Crystal; Space group; Theory; Result; observed
orthorhombic InSbTe₃; Cmc2₁; r2SCAN+rVV10; "density 5.84 g/cm³; energy above competing phases 24 meV/atom; cohesive energy 2.82 eV/atom"; -
rhombohedral SnS₂ (tin(IV) sulfide); R3̄m; r2SCAN+rVV10; "density 4.34 g/cm³; energy above competing phases -84 meV/atom; cohesive energy 3.73 eV/atom"; "SnS2 (P-3m1): cohesive energy 3.49 eV per atom (heats of formation); SnS2 (berndtite (beta), P-3m1): density 4.46 g/cm³"
Pu2C3-type yttrium sesquicarbide; -; DFT-r2SCAN; "density 5.07 g/cm³; energy above competing phases 73 meV/atom; cohesive energy 6.61 eV/atom; states at Fermi level 0.24 per eV per atom"; "density 5.09 g/cm³ (Pu2C3 type, X-ray density; prepared at 70 kbar, 1300 C, X-ray diffraction)"
tetragonal CaRh₂Si₂ (calcium rhodium silicide); I4/mmm; DFT-r2SCAN; "density 6.04 g/cm³; energy above competing phases -115 meV/atom; cohesive energy 5.51 eV/atom; states at Fermi level 0.28 per eV per atom"; -
rhombohedral Sc₅Hf₃N₈ (scandium hafnium nitride); R3̄m; DFT-r2SCAN; "density 7.92 g/cm³; energy above competing phases -7 meV/atom; cohesive energy 7.00 eV/atom; states at Fermi level 0.20 per eV per atom"; -
trigonal BaZrTeO₆; P3̄1c; DFT-r2SCAN; "density 5.16 g/cm³; energy above competing phases 11 meV/atom; cohesive energy 5.53 eV/atom"; -
tetragonal Ta₃Si₂ (tantalum silicide); P4/mbm; vdW-DF-cx; "density 12.80 g/cm³; energy above competing phases 46 meV/atom; states at Fermi level 0.64 per eV per atom"; -
rhombohedral Na₂Zn₁₆Al intermetallic; R3m; DFT-r2SCAN; "density 6.20 g/cm³; energy above competing phases 43 meV/atom; cohesive energy 1.59 eV/atom; states at Fermi level 0.29 per eV per atom"; -
tetragonal NbAu₃ intermetallic; I4/mmm; r2SCAN+rVV10; "density 16.54 g/cm³; energy above competing phases 89 meV/atom; cohesive energy 4.60 eV/atom; states at Fermi level 0.41 per eV per atom"; -
trigonal K₃Ca(BO₃)₂; P3̄m1; DFT-r2SCAN; "density 2.48 g/cm³; energy above competing phases 27 meV/atom; cohesive energy 5.23 eV/atom; states at Fermi level 0.39 per eV per atom"; -
trigonal Ta₃W₂Mo₄ intermetallic; P3̄m1; r2SCAN+rVV10; "density 14.74 g/cm³; energy above competing phases 32 meV/atom; cohesive energy 7.45 eV/atom; states at Fermi level 0.40 per eV per atom"; -
tetragonal Ta₂Mo intermetallic; I4/mmm; r2SCAN+rVV10; "density 14.94 g/cm³; energy above competing phases -2 meV/atom; cohesive energy 7.72 eV/atom; states at Fermi level 0.91 per eV per atom"; -
monoclinic ZrTe₄ (zirconium telluride); P2₁/m; r2SCAN+rVV10; "density 5.93 g/cm³; energy above competing phases 24 meV/atom; cohesive energy 3.82 eV/atom"; -
orthorhombic CdSnSbP; I2₁2₁2₁; DFT-r2SCAN; "density 5.32 g/cm³; energy above competing phases 46 meV/atom; cohesive energy 2.65 eV/atom"; -
Ag2BeSiTe4; I-42m; DFT-r2SCAN; "density 5.61 g/cm³; energy above competing phases 61 meV/atom; cohesive energy 3.05 eV/atom"; -
monoclinic SrCoRuO₃(O₂); P2₁/c; r2SCAN+U; "density 5.51 g/cm³; energy above competing phases 190 meV/atom"; -
ZrB; R-3m; optB86b-vdW; "density 6.16 g/cm³; energy above competing phases 47 meV/atom; states at Fermi level 0.33 per eV per atom"; ZrB (NaCl type, Fm-3m): density 6.7 g/cm³ (X-ray)
rhombohedral SnAsTe₃; R3m; DFT-r2SCAN; "density 6.18 g/cm³; energy above competing phases 34 meV/atom; cohesive energy 2.66 eV/atom; states at Fermi level 0.48 per eV per atom"; -
double perovskite barium indium niobate; -; DFT-r2SCAN; "density 6.70 g/cm³; energy above competing phases -61 meV/atom; cohesive energy 5.90 eV/atom"; -
K2Zr2O5; Pnna; DFT-r2SCAN; "density 4.10 g/cm³; energy above competing phases 13 meV/atom; cohesive energy 6.10 eV/atom"; density 4.08 g/cm³ (β, single crystal, X-ray density)
1T-palladium diselenide; P3̄m1; DFT-r2SCAN; "density 7.13 g/cm³; energy above competing phases 17 meV/atom; cohesive energy 3.36 eV/atom; states at Fermi level 0.39 per eV per atom"; PdSe2 (distorted pyrite-type orthorhombic, Pbca): density 6.77 g/cm³
L21 TiMnCo₂; -; DFT-r2SCAN; "density 7.33 g/cm³; energy above competing phases -27 meV/atom; cohesive energy 4.72 eV/atom; states at Fermi level 0.36 per eV per atom"; -
monoclinic CuSbS₃; P2₁/c; r2SCAN+rVV10; "density 4.06 g/cm³; energy above competing phases 152 meV/atom; cohesive energy 3.37 eV/atom"; -
tetragonal ZrCo₄B₄ (zirconium cobalt boride); P4₂/n; DFT-r2SCAN; "density 7.41 g/cm³; energy above competing phases 31 meV/atom; cohesive energy 5.94 eV/atom; states at Fermi level 0.22 per eV per atom"; -